Formula	Symmetry	Case	Theory	Remark	Result
La2Y4Li5Cd	I4/mmm	-	SevenNet-l3i5 (machine-learned potential)	-	E_form 0.07 eV/atom
AgC2N3	Pnma	-3% biaxial strain in the (001) plane	DFT-PBEsol	-	strain energy Es 2.097 meV/atom; average in-plane stress (σxx + σyy)/2 (tensile > 0) -0.703 GPa
C2H7N3O2	P-1	at 2 GPa	HSE06+D3(BJ)	without LO-TO splitting	top zone-centre optical mode 3341 cm^-1
LaRuIrAsP	C2221	-	DFT-HSE06	doubtful: it includes the strain energy of another functional's geometry	E_form -1.08 eV/atom
Fe6CoPt2Mn	P4mm	-	SevenNet-0 (machine-learned potential)	-	bulk modulus 149 GPa
CBr4	Fdd2	-	DFT (LDA)	doubtful: it includes the strain energy of another functional's geometry	E_form -0.05 eV/atom
ordered Mg0.5Cd0.125Hg0.125Zn0.25Se	Pm	-	HSE12	-	computed lowest direct bandgap 2.154 eV
CaCo5	P6/mmm	strained +3.6% in shear between [11-20] and [1-100]	DFT-PBEsol	-	average DOS within approximately ±0.2 eV of the Fermi level 1.490 states/eV per atom; near-EF spin polarization -81.74 %; largest on-site spin moment 1.639 Bohr magnetons; strain energy Es 2.584 meV/atom; shear stress τ 1.806 GPa
Pd20AgAu3	I4/mmm	-	DFT-PBEsol	-	average DOS within approximately ±0.4 eV of the Fermi level 1.449 states/eV per atom
Y4Cu4Se3STe4	Pm	-	DFT-PBEsol	-	volume 25.0 Å^3/atom
Sn4Ge2Se3Te3	P2/m	at 4 GPa	DFT-r2SCAN	-	a-axis lattice constant 7.202 Å; lattice parameter b 4.189 Å; c-axis length 10.34 Å; calculated density 6.600 g cm⁻³; average nearest-neighbor distance 2.907 Å; smallest first-neighbour distance of tellurium 2.916 Å
K4Co7O16	P21	-	DFT-r2SCAN	doubtful: a label or description may not fit the structure that was computed	c-axis length 9.210 Å